formula & symmetry & system & method & remark & total magnetization of the cell [Bohr magnetons] & largest atomic spin magnetic moment [Bohr magnetons] \\
\hline
Mg1 Mo1 N2 & No. 194 & La$_{Mo}$, site fraction 1/8 & DFT-LDA & doubtful & 0.000 & 0.000 \\